Computed values

formula	symmetry	functional	density [g/cm³]	energy above competing phases [meV/atom]	cohesive energy [eV/atom]
Cs3Ag3As2	R-3m, No. 166	GGA-PBE	5.22	-60	2.32